(001)-oriented FeB-type TiB surface, film 6.8 angstroms in thickness; DFT (PBEsol); surface energy: 3.4 J/m2
(111)-oriented YB6 surface (space group Pm-3m), film 9.3 angstroms in thickness; PET-OMat-S (machine-learned potential); surface energy: 1.4 J/m2
FeCoB (space group Ima2), (010) surface, 7.5 Å film; DFT (PBEsol); surface energy: 3.6 J/m2
(11-20)-oriented CuPt-ordered InP0.5As0.5 surface, film 4.2 angstroms in thickness; DFT (PBEsol); surface energy: 0.5 J/m2